DFT results

PbAt2 (space group P63mc), ultrathin sheet, 2L
functional: rVV10
VBM depth below vacuum: 5.87 eV

SnCu2Tl2Se4 (space group Fmm2), (110) facet, 8.0 Å thick
functional: r2SCAN
VBM depth below vacuum: 5.32 eV

Al2PSb (space group Pmc21), (110) surface, 10.6 Å film
functional: HSE06
VBM depth below vacuum: 5.66 eV

CdZn3S4 (space group Cm), (010) surface, 7.7 Å film
functional: r2SCAN
VBM depth below vacuum: 6.41 eV

Rb2MgHF3, (100) film, about 10 Å thick ({100} on the underlying tetragonal axes)
functional: HSE06
VBM depth below vacuum: 5.35 eV

TiZr2O6 (space group P42/mnm), (101) facet, 8.5 Å thick
functional: PBEsol
VBM depth below vacuum: 7.81 eV

HgF2 (space group Fm-3m), (110) surface, 3.9 Å film
functional: BEEF-vdW
VBM depth below vacuum: 7.90 eV

ThCs2I6 (space group Fm-3m), (111) facet, 6.9 Å thick
functional: HSE03
VBM depth below vacuum: 6.52 eV